Simulation summary

Substitutional Hf on the Sc site (Hf_Sc) in cubic ScN (1 out of 16) was studied in GGA-PBEsol, where its lattice parameter along the a axis equals 4.472 Å, its ⟨dNN⟩ (dopant site, 6-fold coordination) equals 2.205 Å and its relative variation of the volume per atom equals -0.056 %.